{"compound": "4H-SiC", "system": "platinum interstitial (Ptᵢ), 4H polytype, charge +1, spin 1/2, about C1 symmetry, nucleus: C with 4 Si at 1.84 to 2.04 Å and 1 Pt at 2.18 Å, 3.38 Å from the atom with the most spin", "method": "PBEsol on HSE06 geometries", "isotropic ¹³C hyperfine coupling constant [MHz]": 1.53, "dipolar ¹³C hyperfine coupling constant T (A∥ = a_iso + 2T) [MHz]": 5.83, "net unpaired spin inside the atomic Voronoi polyhedron [electrons]": 0.057}
{"compound": "diamond (C)", "system": "complex of a beryllium substitutional and a beryllium substitutional (Be_{C}–Be_{C}), charge +1, spin 1/2, about Cs symmetry, nucleus: C with 4 C at 1.51 to 1.56 Å, 1.51 Å from the atom with the most spin", "method": "DD-PBE0 on HSE06 geometries", "isotropic ¹³C hyperfine coupling constant [MHz]": -10.4, "dipolar ¹³C hyperfine coupling constant T (A∥ = a_iso + 2T) [MHz]": 1.39, "net unpaired spin inside the atomic Voronoi polyhedron [electrons]": 0.001}